First-principles data

Formula & Case & Method & Remark & Contrib. of named motion to band [%] \\
\hline
α-cristobalite SiO$_{2}$(101) surface with 4.9 single silanol groups per nm² & band of the torsion of OH bonded to Hf (the lower in wavenumber of 2 such; one mode per cell) at the reacting site before the step O-Hf(C5H5)(OH)2* + H2O → O-Hf(OH)3* + CpH (earlier: HfCp(NMe2)3 binds at O-H and loses NMe2 as HNMe2, then H2O replaces the grafted group's NMe2 with OH, releasing HNMe2 (twice)), simulation cell of 1.6 nm² & r2SCAN+rVV10 & less sure, as it couples to atoms that were held & 77 \\